ωB97X-D3(BJ) gives the transition state of the gas-phase reaction Ru(EtCp)(dmpd) + C6H5OH → Ru(OC6H5)(EtCp) + Hdmpd (singlet path; second reactant: a molecular model of a phenolic hydroxyl; surface modeled: an oxidised carbon mask, or a resist; Hdmpd: 2,4-dimethyl-1,3-pentadiene, dmpd: 2,4-dimethylpentadienyl) an unsigned imaginary frequency νi of 1351 cm^-1 and a Hirshfeld fragment charge (first reactant) of 0.10 e.
ωB97X-D3(BJ) predicts that the transition state of the gas-phase oxidative addition Ru(tmm)(CO)2 + N2H4 → Ru(NH2)2(tmm)(CO)2 (singlet path; tmm: trimethylenemethane) (remark: spin-contaminated) has an unsigned imaginary frequency νi of 975 cm^-1, a Hirshfeld fragment charge (first reactant) of 0.07 e and a magnitude of the net spin population on the first reactant's atoms of 0.41.
ωB97X-D3(BJ) gives the transition state for the gas-phase silylation reaction BBr3 + Si2H6 → BBr2SiH3 + SiH3Br (via the spin-singlet route) an unsigned imaginary frequency νi of 104 cm^-1, a bond length d_Br–Si of the additional bond between the two reacting species of 2.72 angstrom, a Mayer bond order for the additional inter-reactant Br-Si bond of 0.33, a bond length d_B–Si of the additional bond between the two reacting species of 2.37 angstrom, a Mayer bond order for the additional inter-reactant B-Si bond of 0.28 and a Hirshfeld fragment charge (first reactant) of -0.13 e.
ωB97X-D3(BJ) predicts that the transition state of the gas-phase protolysis Cu(iPr-amd) + CH3OH → Cu(CH3O) + HiPr-amd (singlet path; HiPr-amd: N,N'-diisopropylacetamidine, iPr-amd: N,N'-diisopropylacetamidinate) has an unsigned imaginary frequency νi of 538 cm^-1 and a Hirshfeld fragment charge (first reactant) of 0.11 e.
ωB97X-D3(BJ) gives the transition state for the oxidative addition reaction Ru(CO)3 + NH3 → RuH(NH2)(CO)3 in the gas phase (via the spin-singlet route) an unsigned imaginary frequency νi of 1181 cm^-1 and a Hirshfeld fragment charge (first reactant) of 0.08 e.
ωB97X-D3(BJ) gives the transition state for the oxidative addition reaction Pt(CH3)2(CO) + H2 → PtH2(CH3)2(CO) in the gas phase (triplet pathway, step 1 of 2) an unsigned imaginary frequency νi of 145 cm^-1, a Hirshfeld fragment charge (first reactant) of -0.04 e and a summed atomic spin populations Σρ_spin of the reactant 1 fragment of 1.95.
ωB97X-D3(BJ) gives the transition state of the gas-phase insertion Pt(CH3)3Cp + SiH2 → Pt(SiH2CH3)(CH3)2Cp (via the spin-singlet route) an unsigned imaginary frequency νi of 208 cm^-1 and a Hirshfeld fragment charge (first reactant) of 0.17 e.
ωB97X-D3(BJ) gives the transition state of the gas-phase protolysis Ni(CH2CHCH2)Cp + HCOOH → Ni(HCOO)Cp + CH3CHCH2 (reaction path with spin multiplicity 3) an unsigned imaginary frequency νi of 1224 cm^-1, a Hirshfeld fragment charge (first reactant) of 0.09 e and a summed atomic spin populations Σρ_spin of the reactant 1 fragment of 1.93.